Computed values

Lu$_7$CsSe$_{11}$ [#64], on the r2SCAN+rVV10 structure | PBE0 | computed lowest direct bandgap 3.03 eV